Computed values

SrIn2O4 in P21 by hybrid DFT (HSE06) -> calculated E_g 2.85 eV [experimental value: SrIn2O4 (tunnel structure, Pnma): band gap 3.6 eV]
SrGeTe2 in R-3m, on the lattice of CaGeTe2 by TASK -> calculated E_g 2.15 eV
chalcopyrite-type ZnSnSb2 by DFT (r2SCAN) -> calculated E_g 0.18 eV [experimental value: band gap 0.4 eV (chalcopyrite, 298 K)]
HfAuCu4 in F-43m, +2% biaxial strain in the (001) plane by hybrid DFT (HSE06) -> calculated E_g 0.00 eV
WTi5C3N3 in P4mm by hybrid DFT (HSE06) -> calculated E_g 0.00 eV
RbKZn2As2 in P-3m1, on the lattice of RbKZn2P2 by M06-SX -> calculated E_g 1.13 eV
Al2BiSbTe4 in P2/m, at 3 GPa by SCAN -> calculated E_g 0.00 eV
La4Sc in R-3m, at 1 GPa by DFT (PBEsol) -> calculated E_g 0.00 eV
Ni3PdC in Pm-3m by HISS -> calculated E_g 0.00 eV
YZrNi4Ga2 in P-6m2 by DFT (LDA) -> calculated E_g 0.00 eV
Ba10CaLa in I4/mmm, +1% biaxial strain in the (100) plane by hybrid DFT (HSE06) -> calculated E_g 0.00 eV
Nb6AlSn in Pm-3 by PBEsol+DMFT -> calculated E_g 0.00 eV
Mg5SSe4 in Immm by LAK -> calculated E_g 2.65 eV
10H-ZnS in P63mc by DD-r2SCANH -> calculated E_g 3.98 eV [experimental value: ZnS (sphalerite, F-43m): band gap 3.6 eV]
Ag3Zn2Al in Cmmm by hybrid DFT (HSE06) -> calculated E_g 0.00 eV
Ag8Al in I4/mmm, -3% biaxial strain in the (110) plane by HISS -> calculated E_g 0.00 eV
Mg2HfZn3 in P4/mmm by hybrid DFT (HSE06) -> calculated E_g 0.00 eV
WSTe in R3m, -1% biaxial strain in the (0001) plane by HSE06+D3(BJ) -> calculated E_g 0.78 eV
Rb2PbZnF6 in Fm-3m by SCAN -> calculated E_g 4.35 eV
C15 NbCr2 in Fd-3m, -1.6% uniaxial strain along [001] by hybrid DFT (HSE06) -> calculated E_g 0.00 eV
ReTe2 in P63/mmc by hybrid DFT (HSE06) -> calculated E_g 0.00 eV
SrGeSO6 in P312 by hybrid DFT (HSE06) -> calculated E_g 5.74 eV
V3PtN in Pmmm by optB86b-vdW -> calculated E_g 0.00 eV
MgZnSSe in P-4m2, +3% biaxial strain in the (001) plane, other dimensions held by r2SCAN0 -> calculated E_g 3.97 eV